We ran PBEsol on orthorhombic Zr3GaC (Cmcm) and found that its incompressibility is 140 GPa.